Calculated properties

compound, case, functional, remark, Ec − ε(−/2−) [eV], ε(−/2−) − Ev [eV]
"O at an interstitial site in low-density amorphous InGaZnO₄, ρ = 5.24 g cm⁻³", "at a site where it rests at charge 0 as a peroxide ion, with O bonded to Ga at 1.89 Å, Zn at 2.11 Å, and O bonded to Ga at 1.93 Å, Zn at 2.18 Å", DD-PBE0, "a learned potential made the glass; not checked against measurements, and a related check on crystals missed; a single hole may be bound too weakly; one site in one model; includes a lasting rearrangement of the glass; a lower form of another sort isn't counted", 2.50, 1.24